Sc4GeO8(110) surface [C2/m, No. 12], 8.9 Å thick layer | SevenNet-0 (machine-learned potential) | surface energy 1.3 J/m2
Cs2Ca2H2ClF3 [Fmmm, No. 69] | PBEsol | mean electronic relative permittivity 2.873 | long-wavelength refractive index (mean over directions) 1.695
NiAs-type MgTe [P63/mmc], Ge substituting for Te, 4.17% Ge | EV93 | net spin moment of the cell 1.998 μB | largest spin moment on one atom 0.491 μB
Ni5Si(10-10) surface [P-62m, No. 189], 11.0 Å thick layer | r2SCAN | surface energy 2.6 J/m2
LaPdAuSn2 [P-1, No. 2], Pd_Au[0], supercell of 30 atoms | r2SCAN | mean outward shift of the defect site's first shell of neighbours -0.069 Å | largest shift of a host atom 0.086 Å
Ca5Ag4Zn [P4/mmm], (110) surface, 7.8 Å film | PBEsol | work function 3.0 eV
Rb4IrO4(010) surface [C2/m, No. 12], 12.9 Å thick layer | HSE06 (remark: doubtful: two programs disagree under PBEsol) | largest spin moment on one atom 1.416 μB
La2Ir4InAs3 [P-4m2, No. 115], Si_As (8-fold site), site fraction 1/12 | r2SCAN+SOC (remark: doubtful: it includes the strain energy of another functional's geometry) | substitution energy -0.2 eV
Al2C [P63/mmc, No. 194], Zn_Al, site fraction 1/36 | HSE06 | substitution energy 1.5 eV
Fe2Co2Pd [I4/mmm, No. 139] | r2SCAN | net moment 2.0 μB/atom
Hf4InC2Sb, (11-20) film, about 8 Å thick (on the ordered crystal's own axes), with Bi for the outermost Sb | PBEsol | mean distance to the nearest neighbour 2.381 Å | height between the outermost atoms 7.851 Å | distance from a replaced site to the nearest atom of the rest of the film 2.983 Å
CoNi5Cu4 [P4/mmm, No. 123] | r2SCAN | volume 11 Å³/atom